Computed values

single-layer HfS2 contacted by Re(10-10); r2SCAN+rVV10 (remark: the sheet didn't stay whole); unrelaxed work of separation: 2.249 J/m²; spacing: 1.75 Å; work function of the contact: 4.817 eV; change of vacuum level on adding the sheet: 0.276 eV
P63/mmc Cd(0001) on Pm-3m NbO(100); r2SCAN+rVV10; work of separation: 1.89 J/m²; shortest distance across: 2.88 Å; contact potential: 0.48 eV
VNi2 on AlN(10-10); r2SCAN; interface energy: 2.82 J/m²
Ni(001) coating on TiB(101); r2SCAN+rVV10 (remark: this method failed its lab check); work of separation: 4.59 J/m²; work of adhesion (at most twice the metal's surface energy): 4.59 J/m²; contact angle: 55 degrees